Calculated properties

With derived from AMSET without the carriers' screening of phonons (r2SCAN's bands fitted to HSE06's, with spin-orbit coupling), and from the phonons' Boltzmann equation (r2SCAN+rVV10), we obtain for CuPt-ordered Ga₀.₅Al₀.₅As (No. 160) a p-type zT_max at 600 K with κ_lat extrapolated from 300 K of 0.085.

Calculations on Mg(OH)F (Pnma) with derived from AMSET without the carriers' screening of phonons (r2SCAN's bands fitted to HSE06's, with spin-orbit coupling), and from the phonons' Boltzmann equation (r2SCAN) yield a p-type zT_max at 600 K with κ_lat extrapolated from 300 K of 0.0217.

Calculations on AuRbS₃ (No. 15) with derived from AMSET without the carriers' screening of phonons (r2SCAN's bands fitted to HSE06's, with spin-orbit coupling), and from the phonons' Boltzmann equation (r2SCAN+rVV10) yield a p-type zT_max at 600 K with κ_lat extrapolated from 300 K of 0.51.

With derived from AMSET without the carriers' screening of phonons (r2SCAN's bands fitted to HSE06's, with spin-orbit coupling), and from the phonons' Boltzmann equation (r2SCAN+rVV10), we obtain for hexagonal antiperovskite Ba₃SbN a p-type zT_max at 600 K with κ_lat extrapolated from 300 K of 0.247.